First-principles data

| formula | symmetry | system | theory | remark | result |
|---|---|---|---|---|---|
| Au2In2SnBi | R3m, no. 160 | (11-20)-oriented surface, 9.3 Å slab | HSEsol | - | work function 4.3 eV |
| NaCoNi2O6 | C2/m, no. 12 | (0 1 0)-oriented surface, 12.5 Å slab | hybrid DFT (HSE06) | - | surface energy 1.4 J/m^2 |
| Au4AgSn | C2/m, no. 12 | (1 0 0)-oriented surface, 9.6 Å slab | r²SCAN+SOC | doubtful: it includes the strain energy of another functional's geometry | surface energy 0.7 J/m^2 |
| Pt3CuAl2 | P4/mmm, no. 123 | (1 1 0)-oriented surface, 4.0 Å slab | hybrid DFT (HSE06) | doubtful | density of states within about 0.2 eV of the Fermi energy 0.272 states/eV per atom |
| NaZr2AsTe2 | R-3m | Ta substituting for Zr, 1 in 8 | rev-vdW-DF2 | doubtful: it includes the strain energy of another functional's geometry | substitution energy E_sub 2.1 eV |
| Ca3Hg2P4 | C2/m | - | hybrid DFT (HSE06) | - | cell volume per atom 22 Å^3/atom |
| BaCoTaO5 | C2/c, no. 15 | (1 1 0)-oriented surface, 10.6 Å slab | HSE03 | - | calculated E_gap 2.7 eV |
| GdCoSi3 | I4mm, no. 107 | (1 0 0)-oriented surface, 8.1 Å slab | CHGNet 0.3.0 (machine-learned potential) | - | surface energy 0.9 J/m^2 |
| Zr2Ni7 | C2/m | (001) surface, 17.9 Å film | DFT (PBEsol) | - | surface energy 2.4 J/m^2 |
| Pt2Pd13 | P-1 | - | mBEEF | - | density of states within about 0.4 eV of the Fermi energy 1.632 states/eV per atom |
| Co4Ga3Sn | R-3m | neutral Co-on-Ga antisite (8-fold site), 32-atom cell, from the pure elements | SevenNet-0 (machine-learned potential) | - | ΔE_f 0.9 eV |
| B24C5As | Cm, no. 8 | mid pair | MACE-MPA-0 (machine-learned potential) | doubtful: the cells may differ in a second way, such as a distortion that only some of them made, so their differences needn't come from the stated change | pair interaction energy (negative = attractive) 2.055 eV |
| L12 NbRh3 | - | (1 1 1)-oriented surface, 11.1 Å slab | HSE12+SOC | - | density of states within about 0.2 eV of the Fermi energy 0.618 states/eV per atom |
| BaCoSi2 | Pmmn, no. 59 | (1 0 0)-oriented surface, 5.8 Å slab | vdW-DF3-opt1 | - | work function 3.3 eV |
| NiAs-type AlP | - | neutral phosphorus interstitial, 48-atom simulation cell | DFT-LDA | - | density of states within about 0.4 eV of the Fermi energy 0.141 states/eV per atom |
| HfTi3C2N2 | P4mm, no. 99 | (1 1 0)-oriented surface, 8.7 Å slab | hybrid DFT (HSE06) | - | calculated E_gap 0.0 eV |